Computed values

- conversion of surface-bound MoF₆ and BH₂ into surface-bound MoF₅ and BH₂F on Mo(321): harmonic transition-state theory on RPBE//rev-vdW-DF2 (remark: a lower path, on which other bonds change too, may exist; only an estimate, as no saddle converged; a reactant or product has no intact minimum) log10 of the backward rate constant in site⁻¹ s⁻¹ at 300 °C and unit coverages -7.7
- bare Ru(0001) surface, trichloro(cyclopentadienyl)hafnium adsorbed on a full inhibitor layer of butanethiol (bound by BuSH → C4H9S* + ½ H2; 5.7 per nm²), less one molecule per cell,, cell footprint 1.57 nm², gas pressure set to 10 Pa: transition-state theory on rev-vdW-DF2//r2SCAN+rVV10 (remark: not checked against measurements; with estimated vibrations) log10 of the equilibrium fractional coverage by the intact molecule at 250 °C, ignoring reactions -10.3
- α-AlTi₃C₂: r2SCAN + spin-orbit coupling (remark: not checked against measurements) total Fermi surface area, summed over both spins 15.2 Å⁻², Fermi velocity averaged over the Fermi surface 4.48 ×10⁵ m/s, density of states at the Fermi level 0.293 states/(eV atom)
- Sb/1T-HfSe₂ monolayer with one upper-face Se monovacancy (one Sb atom, no substrate), at its adsorption site for approach from above: r2SCAN+rVV10 Sb Bader charge -0.76 e, nearest-neighbor Sb–Hf distance 2.90 Å
- amorphous InGaZnO₄, Ga atom (bonded to 4 O; to 5 O without the defect; 3.22 Å from the defect) at an O vacancy holding one H (charge -1; as H on metal; the missing O was bonded to 1 In, 1 Ga and 1 Zn; nearest metals Ga at 1.8 Å, Zn at 2.1 Å, In at 2.6 Å, Zn at 2.7 Å and Zn at 3.3 Å): HSE06 on r2SCAN geometries (remark: such values missed their lab check; a learned potential made the glass; it may ionize in a larger cell; metals trap two of the electrons, and in HSE06 such forms are almost never as stable as charge +1; includes a lasting rearrangement of the glass) ⁷¹Ga NMR quadrupolar coupling parameter C_Q 18.7 MHz
- aqueous HF + HCl etch step that breaks the Si-Ge bond of the SiGe model cluster Si(GeH₃)(OH)₂-GeH₃, associative route in 1 M pre-associated etchant with 3 extra explicit solvent waters, an alternative to the lowest-lying route located: ωB97M-V/SMD//B3LYP-D4 (remark: this method missed its lab check; ωB97M-V's barriers for Ge and SiGe are far above those from measured etch rates) Gibbs free energy barrier at 25 °C (largest rise from the reactants or any preceding minimum) 82.3 kJ/mol
- SiO₂(0001) (α-quartz) with a surface hydroxyl density of 9.7 nm⁻² in the form of geminal silanols, etch step (*O)2SiF(OH) + HF(g) → (*O)SiF2(OH) + *OH (HF breaking the Si-O back bond), 1.44 nm² supercell: r2SCAN+rVV10 (remark: not checked against measurements) binding energy of the reactant on the surface before reaction (negative if bound) -0.57 eV, ΔE from the separated reactants to the product -0.13 eV, best-site reaction energy, ΔEr, with the separated reactants as the zero of energy -0.40 eV
- Sc_Al–O_N pair at the 180° (213̄0) domain wall in wurtzite AlN, IDB* domain wall, kink-to-kink distance 2½ cells, step carried by the kinks already present, charge +1, two-site defect at (0.333, 0.667, 0) and (0.667, 0.333, 0) of the nonpolar parent unit cell, planar defect density of 1 per 82 Å² of wall: PBEsol on r2SCAN+rVV10 geometries (remark: not checked against measurements) DW migration barrier, defect-free, same wall area 0.940 eV
- the gas-phase ion-pair formation e⁻ + GaF(OH) → Ga(OH)⁺ + F⁻ + e⁻: PBE0-D3(BJ)//ωB97X-D3(BJ) (remark: not checked against measurements) thermodynamic threshold (T = 0 K) 9.45 eV
- O-vacancy defect near the Hf₀.₅Zr₀.₅O₂(100) (orthorhombic)/SiO₂ (amorphous) interface, 1.8 Å into the amorphous SiO2 from interface 1, total charge 0, reaction: Si-Si + H2 → Si-H + H-Si: r2SCAN + harmonic transition-state theory (remark: one path at one site in one model; the products have a lower arrangement; only H's modes are counted; no tunnelling; not checked against measurements) deuterium kinetic isotope effect (kH/kD) for the backward reaction at 125 °C 2.9, deuterium kinetic isotope effect (kH/kD) for the backward reaction at 400 °C 2.0
- corundum (Al₂O₃), complex of a C dopant on an Al site and a N dopant on an O site, net charge 0 e: r2SCAN (remark: such values missed their lab check) initial-state contribution to the O 1s XPS binding-energy shift from the pristine crystal, averaged over 2 atoms 1.8 Å from the defect centre 1.98 eV, initial-state contribution to the O 1s XPS binding-energy shift from the pristine crystal, averaged over 2 atoms 2.6 Å from the defect centre 0.07 eV, initial-state O 1s core-level binding-energy shift relative to the perfect crystal (single atom 2.7 Å from the defect center, lower value of the 2 inequivalent sites at that distance) -1.35 eV, initial-state ΔEB(O 1s) w.r.t. perfect crystal (one atom at r = 2.7 Å from defect center, higher-valued of 2 site types at this r) -1.27 eV, initial-state ΔBE(O 1s) vs. defect-free crystal (single atom at r = 2.8 Å from defect center) 0.01 eV, initial-state ΔBE(O 1s) vs. defect-free crystal (single atom at r = 2.9 Å from defect center) 0.14 eV
- breaking of the Si-Ge bond in a cluster model of SiGe, SiH₂F-GeH₃, on reaction with F⁻ in the aqueous phase, 3 added explicit waters, c(etchant) = 1 mol/L, along the associative path: PBE0-D3(BJ)/SMD//B3LYP-D4 (remark: this method missed its lab check) ΔG of the product complex vs. separated reactants (25 °C) -70.7 kJ/mol
- perovskite SrTiO3, (110) film at +0.5% biaxial strain, space group Cc, pseudocubic axes a ≤ b: PBEsol (remark: not checked against measurements; functionals disagree on how polar it is; omits the quantum motion that keeps real SrTiO3 non-polar) average polar displacement of Ti along a 0.048 Å, mean Ti polar displacement ⟨ub⟩ 0.047 Å, polar displacement parallel to c averaged over titanium sites 0.076 Å
- amorphous indium gallium zinc oxide with an atomic ratio of In:Ga:Zn = 5:1:6, Zn atom (neighbours O at 1.95, 1.96 and 1.97 Å; H at 1.75 and 1.85 Å; nearest metal Zn at 3.01 Å; 1.75 Å from the defect) at an O vacancy holding two H (charge +1; as two H on metals; the missing O was bonded to 4 Zn; nearest metals Zn at 1.8 Å, Zn at 1.9 Å, Zn at 1.9 Å, Zn at 2.1 Å and Ga at 3.5 Å): LAK on r2SCAN geometries (remark: a learned potential made the glass; the structure isn't a minimum in HSE06; this form is never the stable one in HSE06) spin-up minus spin-down s-electron count in the atomic PAW sphere -0.011 electrons, α minus β p-electron population in the atom's PAW sphere -0.008 electrons, d-projected spin population within the atomic PAW sphere 0.071 electrons
- PdHf₂ (I4/mmm, no. 139), at the r2SCAN equilibrium geometry: r2SCAN Fermi velocity averaged over the Fermi surface 5.57 ×10⁵ m/s
- amorphous WO₃ slab with a surface OH density of 4.1 per nm², modeling the native oxide on tungsten, reaction Ru(cymene)(chd) → Ru(cymene)* + chd (Ru(cymene)(chd) = (1,3-cyclohexadiene)(p-cymene)ruthenium), cell footprint 1.46 nm², gas pressure set to 10 Pa: transition-state theory on r2SCAN+rVV10 (remark: this method missed its lab check on sticking probabilities; a lower path may exist; an electron probably moves on adsorption; an upper limit; from a constrained structure, not a true saddle; one patch of a glass that a learned potential made; the adsorbed molecule is an ion; with estimated vibrations) common logarithm of the net per-site reaction rate in s⁻¹ at 150 °C, competition from other reactions ignored -10.5, common logarithm of the net per-site reaction rate in s⁻¹ at 250 °C, competition from other reactions ignored -8.7, common logarithm of the net per-site reaction rate in s⁻¹ at 350 °C, competition from other reactions ignored -7.5, common logarithm of the net per-site reaction rate in s⁻¹ at 450 °C, competition from other reactions ignored -6.6